AlGaAsSb (No. 160), +3% shear strain between [11-20] and [0001] by PBEsol0 → theoretical min. direct gap 1.095 eV, E(ε) − E(0) 2.481 meV atom⁻¹, shear stress component 1.047 GPa
Mo2ZrO8 (No. 164) by optB88-vdW (remark: doubtful: it relaxed to a cell whose proportions differ from the given one's by over 8%) → lowest ω_opt(Γ) (< 0 if imaginary) 52.07 cm^-1
Rb4HFBr2 (No. 10) by SevenNet-0 (machine-learned potential) → ΔH_f -1.59 eV per atom
Sc6AlGaSi4 (C2/m), +0.8% biaxial strain in the (001) plane by DFT (PBEsol) → mean atomic volume 18.5 Å^3/atom
AuAg4In (P3m1) by r²SCAN+SOC → mean atomic volume 18.3 Å^3/atom
Ca2P2O7 (No. 12) by HSE06+BSE → lowest direct exciton binding energy 0.947 eV, first bright exciton energy E_X 6.463 eV, refractive index at 589 nm including excitonic effects 1.714 [measured: Ca2P2O7 (phase not stated): refractive index = 1.6]
In3Ru (No. 136) by DFT (PBEsol) → lowest ω_opt(Γ) (< 0 if imaginary) 47.87 cm^-1
GaZn2La3 (No. 65) by PET-OMat-S (machine-learned potential) → bulk modulus 46 GPa